Task: estimate the transition-state theory on rev-vdW-DF2//r2SCAN+rVV10 result for 2,2,6,6-tetramethyl-3,5-heptanedione (enol) adsorbed on amorphous SiO2 with a methylated surface, used as a model of SiOCH, having 2.8 Si-CH3 and 1.4 OH per square nanometer (1.45 nm² cell, gas at 10 Pa) (remark: not checked against measurements; one patch of a glass that a learned potential made; the slab may have a lower form).
Answer: log10 of the equilibrium fractional coverage by the intact molecule, ignoring reactions (250 °C) -6.0

Q: What does transition-state theory on optB88-vdW//r2SCAN+rVV10 give for TaCl5 adsorbed on a full inhibitor layer of (dimethylamino)trimethylsilane (bound by SiMe3(NMe2) → SiC5H14N* + ½ H2; 2.0 per nm²), less one molecule per cell, on W (110), bare (1.48 nm² cell, gas at 10 Pa) (remark: not checked against measurements; with estimated vibrations)?
A: The log10 of the equilibrium fractional coverage by the intact molecule, ignoring reactions (400 °C) is 0.0.

Task: estimate the transition-state theory on ωB97M-V//r2SCAN+rVV10 result for tetrakis(dimethylamido)hafnium adsorbed on F/NH-terminated amorphous Si3N4 (4.3 F nm⁻², 4.3 NH nm⁻²) (1.16 nm² cell, gas at 10 Pa) (remark: not checked against measurements; one patch of a glass that a learned potential made; the slab has a lower form).
Answer: log10 of the equilibrium fractional coverage by the intact molecule, ignoring reactions (250 °C) -4.5

Q: What does transition-state theory on optB88-vdW//r2SCAN+rVV10 give for HfI4 adsorbed on a full inhibitor layer of butylphosphonic acid (bound by BuPO3H2 + OH* → PC4H10O3* + H2O; 3.3 per nm²), less one molecule per cell, on non-crystalline HfO2 with 6.7 surface OH groups per square nanometer (1.19 nm² cell, gas at 10 Pa) (remark: not checked against measurements; one patch of a glass that a learned potential made; with estimated vibrations)?
A: The log10 of the equilibrium fractional coverage by the intact molecule, ignoring reactions (250 °C) is -0.1.

Task: estimate the transition-state theory on rev-vdW-DF2//r2SCAN+rVV10 result for SiH3Cl adsorbed on non-crystalline Al2O3 with 7.2 surface OH groups per square nanometer (1.11 nm² cell, gas at 10 Pa) (remark: not checked against measurements; includes a surface proton's move; one patch of a glass that a learned potential made; the slab has a lower form).
Answer: log10 of the equilibrium fractional coverage by the intact molecule, ignoring reactions (250 °C) -5.2